{"compound": "Pt₂BiTe₂", "space_group": "P6₃/mmc, #194", "method": "r2SCAN+rVV10", "Vzz at the Bi nucleus [×10²¹ V/m²]": 29.7, "asymmetry parameter η of the Bi EFG tensor": 0.00, "Bi NQCC (absolute value) [MHz]": 303, "highest Bi NQR frequency [MHz]": 50.5, "Vzz at the Te nucleus [×10²¹ V/m²]": -6.38, "asymmetry parameter η of the Te EFG tensor": 0.00}
{"compound": "Zn₃Ag₅Ba₂", "space_group": "P4̄m2, #115", "method": "DFT-r2SCAN", "Vzz at the Ba nucleus [×10²¹ V/m²]": 1.87, "asymmetry parameter η of the Ba EFG tensor": 0.53, "Ba NQCC (absolute value) [MHz]": 10.6, "highest Ba NQR frequency [MHz]": 5.57}
{"compound": "AgNH₃Br", "space_group": "P2₁/m, #11", "method": "r2SCAN+rVV10", "Vzz at the Ag nucleus [×10²¹ V/m²]": -18.5, "asymmetry parameter η of the Ag EFG tensor": 0.33, "Vzz at the N nucleus [×10²¹ V/m²]": -4.88, "asymmetry parameter η of the N EFG tensor": 0.04, "N NQCC (absolute value) [MHz]": 2.41, "highest N NQR frequency [MHz]": 1.83}
{"compound": "quadruple perovskite V₄Cu₃AgO₁₂", "method": "DFT-r2SCAN", "Vzz at the Ag nucleus [×10²¹ V/m²]": 0.00, "Vzz at the Cu nucleus [×10²¹ V/m²]": -6.35, "asymmetry parameter η of the Cu EFG tensor": 0.14, "Cu NQCC (absolute value) [MHz]": 33.8, "highest Cu NQR frequency [MHz]": 16.9, "Vzz at the V nucleus [×10²¹ V/m²]": 2.01}
{"compound": "PaRb₃Sb₃Se₈", "space_group": "R3̄m, #166", "method": "r2SCAN+rVV10", "Vzz at the Rb nucleus [×10²¹ V/m²]": -4.83, "asymmetry parameter η of the Rb EFG tensor": 0.48, "Rb NQCC (absolute value) [MHz]": 15.6, "highest Rb NQR frequency [MHz]": 8.08, "Vzz at the Sb nucleus [×10²¹ V/m²]": 3.19, "asymmetry parameter η of the Sb EFG tensor": 0.09}
{"compound": "ZnMgO₂", "space_group": "R3̄m, #166", "method": "DFT-r2SCAN", "Vzz at the Mg nucleus [×10²¹ V/m²]": 0.75, "asymmetry parameter η of the Mg EFG tensor": 0.00, "Mg NQCC (absolute value) [MHz]": 3.63, "highest Mg NQR frequency [MHz]": 1.09, "Vzz at the Zn nucleus [×10²¹ V/m²]": -23.1, "asymmetry parameter η of the Zn EFG tensor": 0.00}
{"compound": "AgTe2Se3", "space_group": "I4/mmm", "method": "r2SCAN+rVV10", "Vzz at the Ag nucleus [×10²¹ V/m²]": -3.30, "asymmetry parameter η of the Ag EFG tensor": 0.00, "Vzz at the Te nucleus [×10²¹ V/m²]": -32.9, "asymmetry parameter η of the Te EFG tensor": 0.00}
{"compound": "PtBaGe₂", "space_group": "Cmcm, #63", "method": "DFT-r2SCAN", "Vzz at the Ba nucleus [×10²¹ V/m²]": 2.62, "asymmetry parameter η of the Ba EFG tensor": 0.06, "Ba NQCC (absolute value) [MHz]": 14.9, "highest Ba NQR frequency [MHz]": 7.47}